Calculated properties

N dangling bond with three Ga back bonds close to the interface of Al2SiO5 on (0001) GaN, 1.1 Å into the GaN from interface 2, the N face, (000-1), of GaN against Al2SiO5, total charge 0, reaction: N• + H2 → N-H + H; LC-ωPBE (remark: one path at one site in one model; the dangling bond's spin starts on another atom; not checked against measurements); E(separated products) − E(separated reactants) -0.42 eV
dangling bond of Si3≡Si• type near the Si(001)/HfSiO4 interface, 0.5 Å into the Si from interface 2, the lower (001) face of Si against HfSiO4, total charge 0, reaction: Si• + HF → Si-F + H; LC-ωPBE (remark: one path at one site in one model; not checked against measurements); E(separated products) − E(separated reactants) 0.14 eV
Ge_2O≡Ge dangling bond near the Ge(001)/HfO2 interface, 0.4 Å into the Ge from interface 2, the lower (001) face of Ge against HfO2, total charge 0, reaction: Ge-H + HF → Ge-F + H2; RPBE (remark: one path at one site in one model; an end point may not be fully relaxed; may include a change elsewhere in the stack; not checked against measurements); E(separated products) − E(separated reactants) 0.16 eV
near-interface N dangling bond with mixed back bonds (two Ga, one Al) for Si3N4 on polar-oriented Al0.25Ga0.75N, 0.8 Å into the Al0.25Ga0.75N from interface 2, the N face, (000-1), of Al0.25Ga0.75N against Si3N4, total charge 0, reaction: N• + H2 → N-H + H; r2SCAN+rVV10 (remark: one path at one site in one model; not checked against measurements); E(separated products) − E(separated reactants) -0.19 eV
•N≡Ga3 center near the Si3N4 interface with polar GaN surfaces, 0.9 Å into the GaN from interface 2, the N face, (000-1), of GaN against Si3N4, total charge 0, reaction: N• + H2 → N-H + H; RPBE (remark: one path at one site in one model; not checked against measurements); E(separated products) − E(separated reactants) 0.29 eV
germanium dangling bond with two Si back-bonds and one Ge back-bond near the SiO2/Si0.5Ge0.5(001) interface, Si0.5Ge0.5 relaxed, 0.9 Å into the Si0.5Ge0.5 from interface 1, total charge 0, reaction: Ge• + HF → Ge-F + H; LC-ωPBE (remark: one path at one site in one model; not checked against measurements); E(separated products) − E(separated reactants) 0.91 eV
a Ga dangling bond (backed by three N) near the interface of SiO2 on the polar faces of Al0.25Ga0.75N, 0.6 Å into the Al0.25Ga0.75N from interface 1, the metal face, (0001), of Al0.25Ga0.75N against SiO2, total charge 0, reaction: Ga• + H2 → Ga-H + H; LC-ωPBE (remark: one path at one site in one model; not checked against measurements); E(separated products) − E(separated reactants) 1.02 eV
dangling bond of Si3≡Si• type near the Si(001)/HfO2 interface, 0.6 Å into the Si from interface 1, the upper (001) face of Si against HfO2, total charge 0, reaction: Si• + HCl → Si-Cl + H; LC-ωPBE (remark: one path at one site in one model; the bonds that change differ from those named; not checked against measurements); E(separated products) − E(separated reactants) 1.38 eV
a Si dangling bond (backed by two Si and one O) near the interface of Al2O3 on Si(001), 0.6 Å into the Si from interface 2, the lower (001) face of Si against Al2O3, total charge 0, reaction: Si• + H2 → Si-H + H; hybrid DFT (HSE06) (remark: one path at one site in one model; this method missed its lab check); E(separated products) − E(separated reactants) 1.04 eV
SiO2 on Si(110), Si dangling bond (backed by three Si, a centre of the Pb family) near the interface, 0.8 Å into the Si from interface 2, total charge 0, reaction: Si• + H2 → Si-H + H; r2SCAN+rVV10 (remark: one path at one site in one model; the same calculation in HSE06 missed its lab check); E(separated products) − E(separated reactants) 1.31 eV
Ge2Si≡Si• center near the interface of HfO2/SiO2 with Si0.75Ge0.25(001) coherently strained to Si, 0.6 Å into the Si0.75Ge0.25 from interface 4, the lower (001) face of Si0.75Ge0.25 against SiO2, total charge 0, reaction: Si• + H2 → Si-H + H; HISS (remark: one path at one site in one model; an end point may not be fully relaxed; the same calculation in HSE06 missed its lab check); E(separated products) − E(separated reactants) 1.13 eV